Simulation summary

Q: What does BLYP give for monoclinic Ag2Hf2NbPO10 (C2) (remark: doubtful: the cell and its end members may not have kept one structure)?
A: The alloy formation enthalpy from the C2/c parent compounds AgHfPO5 and AgHfNbO5 is 11.16 meV atom⁻¹.